Simulation summary

| crystal | symmetry | system | functional | remark | result |
|---|---|---|---|---|---|
| 3C-SiC | - | V_C-V_C associate, lowest-energy structure taken separately for each charge | HSE06 | not checked against measurements | change in formation energy at a hydrostatic volume change of -1.5% (charge 0) -65 meV; change in formation energy at a hydrostatic volume change of +1.5% (charge 0) 43 meV; change in formation energy at -2% biaxial strain in the (001) plane in the most favourable orientation (charge 0) -291 meV; change in formation energy at +2% biaxial strain in the (001) plane in the most favourable orientation (charge 0) -124 meV; change in formation energy at -1% strain under uniaxial stress along [110] in the most favourable orientation (charge 0) -199 meV; change in formation energy at +1% strain under uniaxial stress along [110] in the most favourable orientation (charge 0) -97 meV |
| monoclinic HfO2 | - | point defect As_O, lowest-energy structure taken separately for each charge | HSE06 | not checked against measurements | change in formation energy at a hydrostatic volume change of -1.5% (charge -1, Fermi level at the valence band top) 145 meV; change in formation energy at a hydrostatic volume change of +1.5% (charge -1, Fermi level at the valence band top) -147 meV; change in formation energy at -2% biaxial strain in the (001) plane (charge -1, Fermi level at the valence band top) 839 meV; change in formation energy at +2% biaxial strain in the (001) plane (charge -1, Fermi level at the valence band top) -779 meV; change in formation energy at -1% strain under uniaxial stress along [100] (charge -1, Fermi level at the valence band top) 63 meV; change in formation energy at +1% strain under uniaxial stress along [100] (charge -1, Fermi level at the valence band top) -77 meV |
| BN | F-43m | vacancy of B next to interstitial H, in its lowest form at each charge | HSE06 | not checked against measurements | change in formation energy at a hydrostatic volume change of -1.5% (charge -2, Fermi level at the valence band top) 107 meV; change in formation energy at a hydrostatic volume change of +1.5% (charge -2, Fermi level at the valence band top) -116 meV; change in formation energy at -2% biaxial strain in the (001) plane in the most favourable orientation (charge -2, Fermi level at the valence band top) -25 meV; change in formation energy at +2% biaxial strain in the (001) plane in the most favourable orientation (charge -2, Fermi level at the valence band top) -640 meV; change in formation energy at -1% strain under uniaxial stress along [110] in the most favourable orientation (charge -2, Fermi level at the valence band top) -74 meV; change in formation energy at +1% strain under uniaxial stress along [110] in the most favourable orientation (charge -2, Fermi level at the valence band top) -178 meV |
| c-Si | - | V_Si-V_Si associate, lowest-energy structure taken separately for each charge | HSE06 | the spin is unsure | change in formation energy at a hydrostatic volume change of -1.5% (charge 0) -285 meV; change in formation energy at a hydrostatic volume change of +1.5% (charge 0) 238 meV; change in formation energy at -2% biaxial strain in the (001) plane in the most favourable orientation (charge 0) -1015 meV; change in formation energy at +2% biaxial strain in the (001) plane in the most favourable orientation (charge 0) 117 meV; change in formation energy at -1% strain under uniaxial stress along [110] in the most favourable orientation (charge 0) -414 meV; change in formation energy at +1% strain under uniaxial stress along [110] in the most favourable orientation (charge 0) -1 meV |
| monoclinic ZrO2 | P21/c | F on O's site next to interstitial H, in its lowest form at each charge | HSE06 | not checked against measurements | change in formation energy at a hydrostatic volume change of -1.5% (charge 0) 29 meV; change in formation energy at a hydrostatic volume change of +1.5% (charge 0) -31 meV; change in formation energy at +2% biaxial strain in the (001) plane (charge 0) -104 meV; change in formation energy at -1% strain under uniaxial stress along [100] (charge 0) 25 meV; change in formation energy at +1% strain under uniaxial stress along [100] (charge 0) -26 meV |
| fcc Pt | - | point defect Cu_Pt | PBEsol | this method missed its lab check | change in formation energy at a hydrostatic volume change of -1.5% -90 meV; change in formation energy at a hydrostatic volume change of +1.5% 81 meV; change in formation energy at -2% biaxial strain in the (111) plane -96 meV; change in formation energy at +2% biaxial strain in the (111) plane 88 meV; change in formation energy at -1% strain under uniaxial stress along [100] -10 meV; change in formation energy at +1% strain under uniaxial stress along [100] 9 meV |
| β-Si3N4 | P63/m | As on N's site, in its lowest form at each charge | HSE06 | not checked against measurements | change in formation energy at a hydrostatic volume change of -1.5% (charge 0) 299 meV; change in formation energy at a hydrostatic volume change of +1.5% (charge 0) -302 meV; change in formation energy at -2% biaxial strain in the (001) plane (charge 0) 548 meV; change in formation energy at +2% biaxial strain in the (001) plane (charge 0) -577 meV; change in formation energy at -1% strain under uniaxial stress along [100] in the most favourable orientation (charge 0) -84 meV; change in formation energy at +1% strain under uniaxial stress along [100] in the most favourable orientation (charge 0) -219 meV |
| sapphire (Al2O3) | - | C_Al-O_i associate, lowest-energy structure taken separately for each charge | HSE06 | not checked against measurements | change in formation energy at a hydrostatic volume change of -1.5% (charge -3, Fermi level at the valence band top) 547 meV; change in formation energy at a hydrostatic volume change of +1.5% (charge -3, Fermi level at the valence band top) -552 meV; change in formation energy at -2% biaxial strain in the (001) plane (charge -3, Fermi level at the valence band top) 780 meV; change in formation energy at +2% biaxial strain in the (001) plane (charge -3, Fermi level at the valence band top) -1566 meV; change in formation energy at -1% strain under uniaxial stress along [100] in the most favourable orientation (charge -3, Fermi level at the valence band top) 65 meV; change in formation energy at +1% strain under uniaxial stress along [100] in the most favourable orientation (charge -3, Fermi level at the valence band top) -322 meV |
| CuAu-type In0.5Ga0.5As | - | point defect V_As, ordered alloy, ground-state structure in each charge state | HSE06 | not checked against measurements | change in formation energy at a hydrostatic volume change of -1.5% (charge +1, Fermi level at the valence band top) -56 meV; change in formation energy at a hydrostatic volume change of +1.5% (charge +1, Fermi level at the valence band top) 41 meV; change in formation energy at -2% biaxial strain in the (001) plane (charge +1, Fermi level at the valence band top) -89 meV; change in formation energy at +2% biaxial strain in the (001) plane (charge +1, Fermi level at the valence band top) 70 meV; change in formation energy at -1% strain under uniaxial stress along [100] of the tetragonal cell in the most favourable orientation (charge +1, Fermi level at the valence band top) -51 meV; change in formation energy at +1% strain under uniaxial stress along [100] of the tetragonal cell in the most favourable orientation (charge +1, Fermi level at the valence band top) -27 meV |
| ordered Hf0.5Zr0.5O2 | Pc | N_O-Si_Hf associate, ordered alloy, ground-state structure in each charge state | HSE06 | the supercell may bias an open shell's anisotropy; a charge isn't stable at this strain; not checked against measurements | change in formation energy at a hydrostatic volume change of -1.5% (charge +2, Fermi level at the valence band top) 47 meV; change in formation energy at -1% strain under uniaxial stress along [100] (charge +2, Fermi level at the valence band top) 102 meV |
| alpha-quartz SiO2 | - | N_O-Cu_i associate, lowest-energy structure taken separately for each charge | HSE06 | the supercell may bias an open shell's anisotropy; not checked against measurements | change in formation energy at a hydrostatic volume change of -1.5% (charge +2, Fermi level at the valence band top) 15 meV; change in formation energy at a hydrostatic volume change of +1.5% (charge +2, Fermi level at the valence band top) -5 meV; change in formation energy at -2% biaxial strain in the (001) plane (charge +2, Fermi level at the valence band top) 59 meV; change in formation energy at +2% biaxial strain in the (001) plane (charge +2, Fermi level at the valence band top) -6 meV; change in formation energy at -1% strain under uniaxial stress along [100] in the most favourable orientation (charge +2, Fermi level at the valence band top) -6 meV; change in formation energy at +1% strain under uniaxial stress along [100] in the most favourable orientation (charge +2, Fermi level at the valence band top) -2 meV |
| wurtzite GaN | P6_3mc | point defect V_N, lowest-energy structure taken separately for each charge | HSE06 | not checked against measurements | change in formation energy at a hydrostatic volume change of -1.5% (charge +3, Fermi level at the valence band top) 225 meV; change in formation energy at a hydrostatic volume change of +1.5% (charge +3, Fermi level at the valence band top) -227 meV; change in formation energy at -2% biaxial strain in the (001) plane (charge +3, Fermi level at the valence band top) 654 meV; change in formation energy at +2% biaxial strain in the (001) plane (charge +3, Fermi level at the valence band top) -307 meV; change in formation energy at -1% strain under uniaxial stress along [100] in the most favourable orientation (charge +3, Fermi level at the valence band top) 224 meV; change in formation energy at +1% strain under uniaxial stress along [100] in the most favourable orientation (charge +3, Fermi level at the valence band top) -13 meV |
| 2H-AlN | - | point defect C_N, lowest-energy structure taken separately for each charge | HSE06 | not checked against measurements | change in formation energy at a hydrostatic volume change of -1.5% (charge -1, Fermi level at the valence band top) 87 meV; change in formation energy at a hydrostatic volume change of +1.5% (charge -1, Fermi level at the valence band top) -88 meV; change in formation energy at -2% biaxial strain in the (001) plane (charge -1, Fermi level at the valence band top) 370 meV; change in formation energy at +2% biaxial strain in the (001) plane (charge -1, Fermi level at the valence band top) -389 meV; change in formation energy at -1% strain under uniaxial stress along [100] in the most favourable orientation (charge -1, Fermi level at the valence band top) 71 meV; change in formation energy at +1% strain under uniaxial stress along [100] in the most favourable orientation (charge -1, Fermi level at the valence band top) -71 meV |
| B1 MgO | - | V_Mg-V_Mg associate, lowest-energy structure taken separately for each charge | HSE06 | the supercell may bias an open shell's anisotropy; not checked against measurements | change in formation energy at a hydrostatic volume change of -1.5% (charge -2, Fermi level at the valence band top) 103 meV; change in formation energy at a hydrostatic volume change of +1.5% (charge -2, Fermi level at the valence band top) -114 meV; change in formation energy at -2% biaxial strain in the (001) plane in the most favourable orientation (charge -2, Fermi level at the valence band top) 24 meV; change in formation energy at +2% biaxial strain in the (001) plane in the most favourable orientation (charge -2, Fermi level at the valence band top) -322 meV; change in formation energy at -1% strain under uniaxial stress along [110] in the most favourable orientation (charge -2, Fermi level at the valence band top) -74 meV; change in formation energy at +1% strain under uniaxial stress along [110] in the most favourable orientation (charge -2, Fermi level at the valence band top) -182 meV |
| cubic diamond (C) | - | V_C-V_C associate, lowest-energy structure taken separately for each charge | HSE06 | the spin is unsure | change in formation energy at a hydrostatic volume change of -1.5% (charge -1, Fermi level at the valence band top) -23 meV; change in formation energy at a hydrostatic volume change of +1.5% (charge -1, Fermi level at the valence band top) -1 meV; change in formation energy at +2% biaxial strain in the (001) plane in the most favourable orientation (charge -1, Fermi level at the valence band top) -431 meV; change in formation energy at -1% strain under uniaxial stress along [110] in the most favourable orientation (charge -1, Fermi level at the valence band top) -126 meV; change in formation energy at +1% strain under uniaxial stress along [110] in the most favourable orientation (charge -1, Fermi level at the valence band top) -131 meV |
| beta-Ga2O3 | C2/m | Li_Ga-N_O associate, lowest-energy structure taken separately for each charge | HSE06 | the supercell may bias an open shell's anisotropy; not checked against measurements | change in formation energy at a hydrostatic volume change of -1.5% (charge +2, Fermi level at the valence band top) 69 meV; change in formation energy at a hydrostatic volume change of +1.5% (charge +2, Fermi level at the valence band top) -84 meV; change in formation energy at -2% biaxial strain in the (001) plane (charge +2, Fermi level at the valence band top) 211 meV; change in formation energy at +2% biaxial strain in the (001) plane (charge +2, Fermi level at the valence band top) -172 meV; change in formation energy at -1% strain under uniaxial stress along [100] (charge +2, Fermi level at the valence band top) 56 meV; change in formation energy at +1% strain under uniaxial stress along [100] (charge +2, Fermi level at the valence band top) -63 meV |